formula	space group	theory	result
TiV5Ir2	P-4m2	r²SCAN	formation energy -0.57 eV/atom
C26H22Bi2Br6S4	P-1	r2SCAN+rVV10	bulk modulus 12 GPa
CrPt6Zn	P4/mmm	r²SCAN	formation energy -0.36 eV/atom
SrZnIn3	I4mm	r²SCAN	quadrupole coupling size (Zn) 6.72 MHz; highest NQR line (Zn) 2.01 MHz
Ga₅RhSc₃	Amm2	r²SCAN	elastic constant (C44) 64.0 GPa; elastic constant (C55) 66.3 GPa; elastic constant (C66) 58.5 GPa
PtPd₂Sb	F-43m	r²SCAN	mean Bader charge (Pd) -0.11 e; mean Bader charge (Pt) -0.52 e; mean Bader charge (Sb) 0.75 e
C₁₀H₁₃BrO₄S	P-1	r2SCAN+rVV10	mean Bader basin volume (C) 8.2 Å³; mean Bader basin volume (H) 6.0 Å³; mean Bader basin volume (O) 17.5 Å³; mean Bader basin volume (S) 6.9 Å³; mean Bader basin volume (Br) 34.6 Å³
ZnCuCa	Imm2	r²SCAN	colour CIELAB (L*) 87; colour CIELAB (a*) -3; colour CIELAB (b*) 5; colour CIELAB (C*) 5